Relaxed structures from a DFT study of cyclo[CCCCHCHCH] adsorbed on Rh(100)

They can include metastable forms and reference structures, such as a clean host or a free molecule. Learned potentials proposed many of the starting structures, and made any amorphous part.

A slab (C6H3Rh80), relaxed in rev-vdW-DF2 with the first 48 atoms held:
89
Lattice="10.7803 0 0 0 10.7803 0 0 0 25" pbc="T T F"
Rh 0 0 6
Rh 2.695 0 6
Rh 5.39 0 6
Rh 8.085 0 6
Rh 0 2.695 6
Rh 2.695 2.695 6
Rh 5.39 2.695 6
Rh 8.085 2.695 6
Rh 0 5.39 6
Rh 2.695 5.39 6
Rh 5.39 5.39 6
Rh 8.085 5.39 6
Rh 0 8.085 6
Rh 2.695 8.085 6
Rh 5.39 8.085 6
Rh 8.085 8.085 6
Rh 1.347 1.347 7.906
Rh 4.043 1.347 7.906
Rh 6.738 1.347 7.906
Rh 9.433 1.347 7.906
Rh 1.347 4.043 7.906
Rh 4.043 4.043 7.906
Rh 6.738 4.043 7.906
Rh 9.433 4.043 7.906
Rh 1.347 6.738 7.906
Rh 4.043 6.738 7.906
Rh 6.738 6.738 7.906
Rh 9.433 6.738 7.906
Rh 1.347 9.433 7.906
Rh 4.043 9.433 7.906
Rh 6.738 9.433 7.906
Rh 9.433 9.433 7.906
Rh 0 0 9.811
Rh 2.695 0 9.811
Rh 5.39 0 9.811
Rh 8.085 0 9.811
Rh 0 2.695 9.811
Rh 2.695 2.695 9.811
Rh 5.39 2.695 9.811
Rh 8.085 2.695 9.811
Rh 0 5.39 9.811
Rh 2.695 5.39 9.811
Rh 5.39 5.39 9.811
Rh 8.085 5.39 9.811
Rh 0 8.085 9.811
Rh 2.695 8.085 9.811
Rh 5.39 8.085 9.811
Rh 8.085 8.085 9.811
Rh 1.347 1.348 11.723
Rh 4.033 1.345 11.729
Rh 6.735 1.348 11.735
Rh 9.441 1.355 11.739
Rh 1.35 4.039 11.721
Rh 4.042 4.043 11.721
Rh 6.732 4.046 11.721
Rh 9.434 4.041 11.726
Rh 1.355 6.729 11.715
Rh 4.042 6.738 11.728
Rh 9.442 6.735 11.733
Rh 6.747 6.759 11.734
Rh 1.34 9.43 11.733
Rh 4.041 9.43 11.738
Rh 9.423 9.426 11.748
Rh 6.745 9.44 11.758
Rh 0.016 5.373 13.548
Rh 8.082 5.377 13.536
Rh 2.676 0.003 13.551
Rh 5.352 0.008 13.552
Rh 0.015 2.706 13.552
Rh 2.691 2.697 13.552
Rh 5.38 2.706 13.55
Rh 8.082 2.739 13.553
Rh 2.696 5.386 13.552
Rh 5.389 5.39 13.55
Rh 0.048 8.031 13.645
Rh 2.688 8.078 13.552
Rh 5.373 8.076 13.555
Rh 0.007 10.775 13.645
Rh 7.989 0.098 13.662
Rh 8.031 7.993 13.7
C 9.476 10.019 14.97
C 9.566 8.593 15.092
C 8.408 10.677 15.575
C 8.695 7.957 16.026
H 8.8 6.892 16.243
C 7.652 10.117 16.623
C 7.82 8.751 16.831
H 6.865 10.672 17.135
H 7.191 8.244 17.567

A slab (C6H3Rh80), relaxed in rev-vdW-DF2 with the first 48 atoms held:
89
Lattice="10.7803 0 0 0 10.7803 0 0 0 25" pbc="T T F"
Rh 0 0 6
Rh 2.695 0 6
Rh 5.39 0 6
Rh 8.085 0 6
Rh 0 2.695 6
Rh 2.695 2.695 6
Rh 5.39 2.695 6
Rh 8.085 2.695 6
Rh 0 5.39 6
Rh 2.695 5.39 6
Rh 5.39 5.39 6
Rh 8.085 5.39 6
Rh 0 8.085 6
Rh 2.695 8.085 6
Rh 5.39 8.085 6
Rh 8.085 8.085 6
Rh 1.347 1.347 7.906
Rh 4.043 1.347 7.906
Rh 6.738 1.347 7.906
Rh 9.433 1.347 7.906
Rh 1.347 4.043 7.906
Rh 4.043 4.043 7.906
Rh 6.738 4.043 7.906
Rh 9.433 4.043 7.906
Rh 1.347 6.738 7.906
Rh 4.043 6.738 7.906
Rh 6.738 6.738 7.906
Rh 9.433 6.738 7.906
Rh 1.347 9.433 7.906
Rh 4.043 9.433 7.906
Rh 6.738 9.433 7.906
Rh 9.433 9.433 7.906
Rh 0 0 9.811
Rh 2.695 0 9.811
Rh 5.39 0 9.811
Rh 8.085 0 9.811
Rh 0 2.695 9.811
Rh 2.695 2.695 9.811
Rh 5.39 2.695 9.811
Rh 8.085 2.695 9.811
Rh 0 5.39 9.811
Rh 2.695 5.39 9.811
Rh 5.39 5.39 9.811
Rh 8.085 5.39 9.811
Rh 0 8.085 9.811
Rh 2.695 8.085 9.811
Rh 5.39 8.085 9.811
Rh 8.085 8.085 9.811
Rh 4.042 1.348 11.737
Rh 6.741 1.347 11.75
Rh 9.433 1.347 11.718
Rh 1.341 4.036 11.738
Rh 4.043 4.041 11.729
Rh 6.744 4.036 11.738
Rh 9.433 4.063 11.717
Rh 1.351 6.738 11.725
Rh 4.043 6.738 11.725
Rh 6.734 6.738 11.725
Rh 9.433 6.738 11.72
Rh 1.341 9.44 11.738
Rh 4.043 9.435 11.729
Rh 6.744 9.44 11.738
Rh 9.433 9.412 11.716
Rh 1.344 1.347 11.75
Rh 0.005 5.421 13.548
Rh 8.08 5.421 13.548
Rh 0.005 8.055 13.548
Rh 8.08 8.055 13.548
Rh 2.708 2.702 13.557
Rh 5.377 2.702 13.557
Rh 2.698 5.394 13.553
Rh 5.387 5.393 13.553
Rh 2.698 8.082 13.553
Rh 5.387 8.082 13.553
Rh 2.708 10.773 13.557
Rh 5.377 10.773 13.557
Rh 0.039 2.782 13.657
Rh 8.046 2.782 13.657
Rh 0.039 10.693 13.657
Rh 8.045 10.693 13.657
C 9.433 1.347 14.535
C 9.433 0.103 15.211
C 9.433 2.592 15.211
C 9.428 0.108 16.618
C 9.428 2.586 16.619
H 9.426 3.518 17.188
H 9.426 9.957 17.187
C 9.425 1.347 17.285
H 9.421 1.347 18.378

A slab (C6H3Rh80), relaxed in rev-vdW-DF2 with the first 48 atoms held:
89
Lattice="10.7803 0 0 0 10.7803 0 0 0 25" pbc="T T F"
Rh 0 0 6
Rh 2.695 0 6
Rh 5.39 0 6
Rh 8.085 0 6
Rh 0 2.695 6
Rh 2.695 2.695 6
Rh 5.39 2.695 6
Rh 8.085 2.695 6
Rh 0 5.39 6
Rh 2.695 5.39 6
Rh 5.39 5.39 6
Rh 8.085 5.39 6
Rh 0 8.085 6
Rh 2.695 8.085 6
Rh 5.39 8.085 6
Rh 8.085 8.085 6
Rh 1.347 1.347 7.906
Rh 4.043 1.347 7.906
Rh 6.738 1.347 7.906
Rh 9.433 1.347 7.906
Rh 1.347 4.043 7.906
Rh 4.043 4.043 7.906
Rh 6.738 4.043 7.906
Rh 9.433 4.043 7.906
Rh 1.347 6.738 7.906
Rh 4.043 6.738 7.906
Rh 6.738 6.738 7.906
Rh 9.433 6.738 7.906
Rh 1.347 9.433 7.906
Rh 4.043 9.433 7.906
Rh 6.738 9.433 7.906
Rh 9.433 9.433 7.906
Rh 0 0 9.811
Rh 2.695 0 9.811
Rh 5.39 0 9.811
Rh 8.085 0 9.811
Rh 0 2.695 9.811
Rh 2.695 2.695 9.811
Rh 5.39 2.695 9.811
Rh 8.085 2.695 9.811
Rh 0 5.39 9.811
Rh 2.695 5.39 9.811
Rh 5.39 5.39 9.811
Rh 8.085 5.39 9.811
Rh 0 8.085 9.811
Rh 2.695 8.085 9.811
Rh 5.39 8.085 9.811
Rh 8.085 8.085 9.811
Rh 1.343 1.362 11.731
Rh 4.053 1.353 11.73
Rh 4.034 4.043 11.737
Rh 1.35 6.726 11.716
Rh 4.032 6.727 11.728
Rh 6.706 6.696 11.692
Rh 9.441 6.721 11.714
Rh 4.047 9.446 11.719
Rh 1.369 9.461 11.69
Rh 6.729 9.456 11.706
Rh 9.448 9.461 11.726
Rh 6.76 1.332 11.77
Rh 9.425 1.343 11.766
Rh 6.757 4.037 11.77
Rh 9.429 4.048 11.783
Rh 1.329 4.056 11.752
Rh 7.949 8.05 13.414
Rh 2.705 0.007 13.547
Rh 2.716 8.094 13.537
Rh 5.344 8.086 13.534
Rh 0.036 0.031 13.562
Rh 8.088 2.639 13.596
Rh 0.011 2.71 13.573
Rh 2.693 2.699 13.555
Rh 5.39 2.685 13.56
Rh 2.662 5.397 13.565
Rh 5.363 5.384 13.557
Rh 0.158 8.151 13.555
Rh 5.404 10.774 13.57
Rh 8.017 5.399 13.713
Rh 10.712 5.471 13.735
Rh 8.17 10.574 13.867
C 9.488 7.934 14.828
C 9.445 6.506 15.037
C 8.481 8.886 15.236
C 8.464 6.04 15.969
C 7.584 8.365 16.248
H 8.492 5.027 16.378
C 7.596 7.014 16.581
H 6.853 9.025 16.721
H 6.878 6.656 17.323

A slab (C6H3Rh80), relaxed in rev-vdW-DF2 with the first 48 atoms held:
89
Lattice="10.7803 0 0 0 10.7803 0 0 0 25" pbc="T T F"
Rh 0 0 6
Rh 2.695 0 6
Rh 5.39 0 6
Rh 8.085 0 6
Rh 0 2.695 6
Rh 2.695 2.695 6
Rh 5.39 2.695 6
Rh 8.085 2.695 6
Rh 0 5.39 6
Rh 2.695 5.39 6
Rh 5.39 5.39 6
Rh 8.085 5.39 6
Rh 0 8.085 6
Rh 2.695 8.085 6
Rh 5.39 8.085 6
Rh 8.085 8.085 6
Rh 1.347 1.347 7.906
Rh 4.043 1.347 7.906
Rh 6.738 1.347 7.906
Rh 9.433 1.347 7.906
Rh 1.347 4.043 7.906
Rh 4.043 4.043 7.906
Rh 6.738 4.043 7.906
Rh 9.433 4.043 7.906
Rh 1.347 6.738 7.906
Rh 4.043 6.738 7.906
Rh 6.738 6.738 7.906
Rh 9.433 6.738 7.906
Rh 1.347 9.433 7.906
Rh 4.043 9.433 7.906
Rh 6.738 9.433 7.906
Rh 9.433 9.433 7.906
Rh 0 0 9.811
Rh 2.695 0 9.811
Rh 5.39 0 9.811
Rh 8.085 0 9.811
Rh 0 2.695 9.811
Rh 2.695 2.695 9.811
Rh 5.39 2.695 9.811
Rh 8.085 2.695 9.811
Rh 0 5.39 9.811
Rh 2.695 5.39 9.811
Rh 5.39 5.39 9.811
Rh 8.085 5.39 9.811
Rh 0 8.085 9.811
Rh 2.695 8.085 9.811
Rh 5.39 8.085 9.811
Rh 8.085 8.085 9.811
Rh 1.348 1.347 11.723
Rh 4.039 1.35 11.721
Rh 9.43 1.34 11.733
Rh 6.729 1.355 11.715
Rh 1.345 4.033 11.729
Rh 4.043 4.042 11.721
Rh 6.738 4.043 11.728
Rh 9.43 4.041 11.738
Rh 1.348 6.735 11.735
Rh 4.046 6.733 11.721
Rh 6.759 6.747 11.734
Rh 1.355 9.441 11.739
Rh 4.041 9.434 11.726
Rh 6.735 9.442 11.733
Rh 9.426 9.423 11.748
Rh 9.44 6.745 11.759
Rh 5.374 0.016 13.548
Rh 5.377 8.082 13.537
Rh 2.706 0.015 13.552
Rh 8.031 0.048 13.644
Rh 10.774 0.008 13.645
Rh 0.003 2.676 13.551
Rh 2.697 2.691 13.552
Rh 5.386 2.696 13.552
Rh 8.078 2.688 13.552
Rh 0.007 5.352 13.552
Rh 2.706 5.38 13.55
Rh 5.39 5.389 13.55
Rh 8.076 5.373 13.555
Rh 2.739 8.082 13.553
Rh 0.098 7.989 13.663
Rh 7.994 8.031 13.699
C 10.02 9.476 14.97
C 8.594 9.565 15.092
C 10.679 8.409 15.576
C 7.959 8.698 16.029
H 6.893 8.8 16.243
C 10.119 7.654 16.624
C 8.753 7.823 16.835
H 10.674 6.866 17.135
H 8.245 7.196 17.572
